Simulation summary

α-germanium telluride, point defect Au$_\text{i}$
functional: r²SCAN+rVV10
Bader charge of the Au atom (defect charge -1): -0.40 e

YAl$_{3}$N$_{4}$ (Cm), point defect Au$_\text{Al}$, an ordered alloy, on the 2a site with 4 N neighbours at a mean 1.96 Å
functional: DFT-r2SCAN
Bader charge of the Au atom (defect charge +4): 0.49 e
Bader charge of the Au atom (defect charge +3): 0.21 e
Bader charge of the Au atom (defect charge -1): 0.14 e
Bader charge of the Au atom (defect charge -2): -0.04 e

InAl$_{3}$P$_{4}$ (P$\bar{4}$3m), point defect Au$_\text{In}$, an ordered alloy
functional: DFT-r2SCAN
remark: this charge state isn't settled
Bader charge of the Au atom (defect charge 0): -0.14 e

ceria (CeO$_{2}$) (Fm$\bar{3}$m), point defect Au$_\text{i}$
functional: DFT-r2SCAN
Bader charge of the Au atom (defect charge +5): 1.42 e
Bader charge of the Au atom (defect charge +4): 1.18 e
Bader charge of the Au atom (defect charge +3): 1.07 e
Bader charge of the Au atom (defect charge +1): 0.51 e